DFT results

Task: estimate the r²SCAN, against HSE06's band edges result for interstitial Co in SnSi2O6 (C2/c).
Answer: defect's deepest level, from the nearer band edge 1.77 eV

Task: estimate the r²SCAN+rVV10, against HSE06's band edges result for H in an interstitial position (H(i)) in germanium difluoride (GeF2) (P2_12_12_1, #19).
Answer: defect's deepest level, from the nearer band edge 2.54 eV, defect's donor level, below the conduction-band bottom 2.65 eV, defect's acceptor level, above the valence-band top 2.54 eV and formation energy of interstitial H⁺ at the valence-band top -0.70 eV